Calculated properties

V_Ga near the Al₂O₃/In₀.₅Ga₀.₅As(001) interface with As termination, 5.4 Å into the In0.5Ga0.5As from interface 2, the lower As-terminated (001) face of In0.5Ga0.5As against Al2O3, at a site bonded to 4 As, Fermi level at the VBM of In0.5Ga0.5As, against α-Ga; r²SCAN (remark: one site in one model; not checked against measurements); defect formation energy E_f for q = -2: 3.54 eV; defect formation energy E_f for q = -3: 4.00 eV
surface-bound CH₃N(CH₂)CH₃ on aluminum-terminated NiAl(100); optB88-vdW//rev-vdW-DF2 (remark: the same calculation in rev-vdW-DF2 missed its lab check); energy of formation from CH₄(g), NH₃(g) and H₂(g): 1.15 eV
V_In close to the interface of Al₂O₃ and In-terminated InP(001), 0.2 Å into the InP from interface 1, the upper cation-terminated (001) face of InP against Al2O3, at a site bonded to 3 O + 2 P, Fermi level at the VBM of InP, against tetragonal In; HSE (remark: one site in one model; a charge may be bound only by the small cell; a hybrid's energy for a metal is a doubtful reference; not checked against measurements); defect formation energy E_f for q = -2: 5.48 eV
atomic H adsorbed on Ni-terminated δ-Ni2Si(100) (axes b < a < c) precovered with 2.9 CH2CHCH2 per nm², 1.05 nm² cell; optB88-vdW//rev-vdW-DF2 (remark: the same calculation in rev-vdW-DF2 missed its lab check on clean surfaces); E_f [reference species: H₂(g)]: -0.24 eV; change in adsorption energy relative to the clean surface (positive = weaker binding): -0.02 eV
Si(CH₃)₂(N(C(CH₃)(NCH₃))(CH₃)) on Co(0001); rev-vdW-DF2 (remark: this method missed its lab check); formation energy (gas-phase reference states: CH₄, NH₃, SiH₄, H₂): 2.57 eV
AlCl₂ on Al/Cu-terminated η2-CuAl(001) (axis setting b < c < a); rev-vdW-DF2 (remark: this method missed its lab check); formation energy with Al(s), HCl(g) and H₂(g) as reference states: -3.29 eV
interstitial oxygen close to the interface between SiO₂ and GaN(11̄00), 0.5 Å into the amorphous SiO2 from interface 1, bonded to 2 Si at charge 0, bonded to 2 Si at charge -2, Fermi level at the VBM of GaN, against O2 molecules; HSE (remark: one site in one model; the defect moves or rebonds away from this site; not checked against measurements); defect formation energy E_f for q = 0: -1.37 eV; defect formation energy E_f for q = -1: 1.99 eV
interstitial H in amorphous In-Si-O with an In/Si atomic ratio of 14/1, mean over sites, E_F = E_CBM, vs. ½H₂; DD-PBE0 (remark: a learned potential made the glass; not checked against measurements); E^f (q = +1): -0.96 eV; formation energy E_f of the -1 charge state (-1 state restricted to the hydride): 1.27 eV
C interstitial near the Al₂O₃/4H-SiC(0001) interface, 1.7 Å into the amorphous Al2O3 from interface 2, the C face, (000-1), of 4H-SiC against Al2O3, bonded to 1 Al + 2 O at charge 0, bonded to 2 Al + 1 O at charge -4, Fermi level at the VBM of 4H-SiC, against graphite; HISS (remark: one site in one model; includes a wider rearrangement of the stack; involves a charge that breaks a bond of the interface's own; the defect moves or rebonds away from this site; not converged with the cell's size; not checked against measurements); defect formation energy E_f for q = -2: 5.31 eV; defect formation energy E_f for q = -3: 9.03 eV; defect formation energy E_f for q = -4: 11.28 eV
SiH2I adsorbed on Si-terminated C54-TiSi2(111) precovered with 5.9 I per nm², 1.36 nm² cell; optB88-vdW//rev-vdW-DF2 (remark: the same calculation in rev-vdW-DF2 missed its lab check on clean surfaces; the layer has a lower arrangement that the search missed); energy of formation from SiH₄(g), HI(g) and H₂(g): -0.87 eV; change in adsorption energy relative to the clean surface (positive = weaker binding): 0.59 eV
interstitial O in amorphous In-Ga-O with an In/Ga atomic ratio of 1/1, at a site where it sits at charge 0 as a peroxide ion, one O bonded to In at 2.26, 2.31 and 2.41 Å, the other O to In at 2.16 and 2.30 Å, E_F at the CBM, referenced to ½O₂; HSE (remark: a learned potential made the glass; not checked against measurements, and a related check on crystals missed; a single hole may be bound too weakly; one site in one model; a lower form of another sort isn't counted); E^f (q = -1): 0.43 eV
SiClI on the Ni/Si-terminated NiSi(010) surface (b < a < c setting); RPBE//rev-vdW-DF2 (remark: the same calculation in rev-vdW-DF2 missed its lab check); formation energy (gas-phase reference states: HCl, SiH₄, HI, H₂): -2.13 eV
an O vacancy near the interface of amorphous HfO2 on monolayer WSe2, 3.2 Å into the amorphous HfO2 from interface 1, at a site bonded to 3 Hf, Fermi level at the VBM of monolayer WSe2, against O2 molecules; HSE06+D3(BJ) (remark: one site in one model; the defect moves or rebonds away from this site; not checked against measurements); defect formation energy E_f for q = +1: 4.33 eV; defect formation energy E_f for q = 0: 6.03 eV
surface-bound Ni(C₂H₅)Cl on aluminum-terminated Ni₂Al₃(101̄1); optB88-vdW//rev-vdW-DF2 (remark: the same calculation in rev-vdW-DF2 missed its lab check); formation energy relative to Ni(s), CH₄(g), HCl(g) and H₂(g): -1.58 eV
OOH* on Ru(0001) bearing 1.9 pre-adsorbed 1,3-cyclohexadiene (chd) molecules per nm², 1.59 nm² cell, chd: 1,3-cyclohexadiene; optB88-vdW//rev-vdW-DF2 (remark: the same calculation in rev-vdW-DF2 missed its lab check on clean surfaces; an adsorbed state may be short-lived); reaction energy of formation from gaseous H₂O and gaseous H₂: 2.64 eV
interstitial O in amorphous In-Zn-O with an In/Zn atomic ratio of 5/1, site hosting a peroxo group at defect charge 0, each O bound to two In (2.12, 2.19 Å for one and 2.18, 2.42 Å for the other), Fermi level at the bottom of the conduction band, with respect to 1/2 O₂; HSE (remark: a learned potential made the glass; not checked against measurements, and a related check on crystals missed; one site in one model); E^f (q = -2): 0.13 eV
Co(CH3NC(CH3)NCH2)(Me-amd) adsorbed on Co/Si-terminated CoSi2(110), Me-amd: N,N'-dimethylacetamidinate; RPBE//rev-vdW-DF2 (remark: the same calculation in rev-vdW-DF2 missed its lab check); formation energy relative to Co(s), CH₄(g), NH₃(g) and H₂(g): 11.60 eV
interstitial In near the interface of amorphous SiO₂ on amorphous InGaZnO₄ (model 2), 2.3 Å into the amorphous InGaZnO4 from interface 1, bonded to 4 O at charge +3, Fermi level at the VBM of amorphous InGaZnO4, against tetragonal In; HSE (remark: one site in one model; includes a wider rearrangement of the stack; the defect moves or rebonds away from this site; not converged with the cell's size; an unsure charge correction; a hybrid's energy for a metal is a doubtful reference; not checked against measurements); defect formation energy E_f for q = +3: -6.98 eV
SiHI₂ adsorbed on silicon-terminated IrSi(011) (lattice axes b < a < c) with a precoverage of 8.3 I per nm², simulation cell of 1.57 nm² in the surface plane; r2SCAN+rVV10//rev-vdW-DF2 (remark: the same calculation in rev-vdW-DF2 missed its lab check on clean surfaces; the layer rearranges into a higher form than its reference, and a lower one may exist; an adsorbed state may be short-lived); energy of formation from HI(g), SiH₄(g) and H₂(g): -0.54 eV; change in adsorption energy relative to the clean surface (positive = weaker binding): 3.24 eV
Hf on Si's site near the interface of monoclinic HfO2(001) on amorphous SiO2, 0.9 Å into the amorphous SiO2 from interface 2, at a site bonded to 4 O, Fermi level at the VBM of monoclinic HfO2, against hcp Hf and Si; HISS (remark: one site in one model; a hybrid's energy for a metal is a doubtful reference; not checked against measurements); defect formation energy E_f for q = 0: -1.52 eV; defect formation energy E_f for q = -1: 4.74 eV; defect formation energy E_f for q = -2: 11.78 eV
O interstitial near the SiO₂/4H-SiC(11̄00) interface, 1.8 Å into the 4H-SiC from interface 2, bonded to 1 C + 1 Si at charge +2, bonded to 3 Si at charge -2, Fermi level at the VBM of 4H-SiC, against O2 molecules; HISS (remark: one site in one model; not checked against measurements); defect formation energy E_f for q = +2: -0.95 eV; defect formation energy E_f for q = +1: -1.40 eV; defect formation energy E_f for q = -2: 6.48 eV
atomic H coadsorbed with a pre-existing N(CH₃)₂ adlayer (3.9 nm⁻²) on Si-terminated NbSi₂(101̄2), simulation cell of 1.53 nm² in the surface plane; rev-vdW-DF2 (remark: this method missed its lab check on clean surfaces); E_f [reference species: H₂(g)]: -0.41 eV; change in adsorption energy relative to the clean surface (positive = weaker binding): 0.04 eV
interstitial O near the interface of amorphous HfO2 on amorphous Al2O3, 1.7 Å into the amorphous Al2O3 from interface 1, bonded to 2 Al + 1 Hf at charge +2, bonded to 3 Al at charge -2, Fermi level at the VBM of amorphous HfO2, against O2 molecules; r²SCAN (remark: one site in one model; includes a wider rearrangement of the stack; its depth differs with its charge; not checked against measurements); defect formation energy E_f for q = -2: 3.23 eV
SiHI2 adsorbed on Co/Si-terminated CoSi(100) precovered with 5.1 I per nm², 1.17 nm² cell; rev-vdW-DF2 (remark: this method missed its lab check on clean surfaces; the layer rearranges into a higher form than its reference, and a lower one may exist; the search may have missed a lower arrangement of the layer); energy of formation from HI(g), SiH₄(g) and H₂(g): -1.44 eV; change in adsorption energy relative to the clean surface (positive = weaker binding): 2.41 eV
interstitial-type O defect near the boundary of non-crystalline ZrO₂ on non-crystalline Al₂O₃, 2.7 Å into the amorphous Al2O3 from interface 1, bonded to 1 Al + 1 O at charge +2, bonded to 2 Al + 1 Zr at charge -2, Fermi level at the VBM of amorphous ZrO2, against O2 molecules; HISS (remark: one site in one model; not converged with the cell's size; its depth differs with its charge; not checked against measurements); defect formation energy E_f for q = -1: 3.53 eV
O interstitial in 3:1:1 (In:Ga:Zn) amorphous In-Ga-Zn oxide, at a site where it sits at charge 0 as a peroxide ion, one O bonded to In at 2.26, 2.29 and 2.31 Å, the other O to In at 2.27 and 2.28 Å, E_F at the CBM, referenced to ½O₂; DD-PBE0 (remark: a learned potential made the glass; not checked against measurements, and a related check on crystals missed; one site in one model; includes a lasting rearrangement of the glass); E^f (q = -2): -0.62 eV
H interstitial near the amorphous Al₂O₃/bixbyite In₂O₃(001) interface, 1.3 Å into the bixbyite In2O3 from interface 2, bonded to 1 O at charge +1, bonded to 1 In at charge -1, Fermi level at the VBM of bixbyite In2O3, against H2 molecules; HISS (remark: one site in one model; its depth differs with its charge; not checked against measurements); defect formation energy E_f for q = -1: 5.51 eV
adsorbed CH₃N(CH₂)CH₂CH(CH₃)O on θ-CuAl₂(101) with mixed Al/Cu termination; rev-vdW-DF2 (remark: this method missed its lab check; the surface itself rearranges); formation energy (gas-phase reference states: CH₄, NH₃, H₂O, H₂): 3.16 eV
AlH(CH₃) adsorbed on (110)-oriented, Al/Ir-terminated IrAl after prior adsorption of 2.9 CH₂CHCH₂ per nm², simulation cell of 1.02 nm² in the surface plane; r2SCAN+rVV10//rev-vdW-DF2 (remark: the same calculation in rev-vdW-DF2 missed its lab check on clean surfaces; a bond is so stretched that an adsorbate may be little more than its pieces); reaction energy for formation from Al(s) and CH₄(g): -1.96 eV; change in adsorption energy relative to the clean surface (positive = weaker binding): 0.15 eV
interstitial-type O defect near the boundary of non-crystalline HfO₂ on non-crystalline InGa₃Zn₂O₈, 5.9 Å into the amorphous InGa3Zn2O8 from interface 1, bonded to 1 Ga + 1 O + 1 Zn at charge 0, bonded to 3 Ga at charge -2, Fermi level at the VBM of amorphous InGa3Zn2O8, against O2 molecules; r²SCAN (remark: one site in one model; not checked against measurements); defect formation energy E_f for q = 0: 1.14 eV
Al(CH3)2 adsorbed on Al-terminated RuAl(100) precovered with 1.9 dmbd per nm², 1.61 nm² cell, dmbd: 2,3-dimethylbutadiene; RPBE//rev-vdW-DF2 (remark: the same calculation in rev-vdW-DF2 missed its lab check on clean surfaces; the program warned about an electronic state); formation energy with Al(s), CH₄(g) and H₂(g) as reference states: 1.74 eV
CH3CH(CH2)CH3 adsorbed on Al-terminated γ-TiAl(110) precovered with 4.4 Al(CH3) per nm², simulation cell of 1.37 nm² in the surface plane; RPBE//rev-vdW-DF2 (remark: the same calculation in rev-vdW-DF2 missed its lab check on clean surfaces); reaction energy of formation from gaseous CH₄ and gaseous H₂: 3.90 eV; change in adsorption energy relative to the clean surface (positive = weaker binding): 0.55 eV